crystal & space group & functional & remark & formation energy per atom [eV per atom] \\
\hline
CuRuSr$_2$Si$_2$ & P-4m2, tetragonal & hybrid DFT (HSE06) & doubtful: it includes the strain energy of another functional's geometry & -0.40 \\
Zn$_3$MgS$_2$Se$_2$ & R-3m, rhombohedral & hybrid DFT (HSE06) & - & -0.82 \\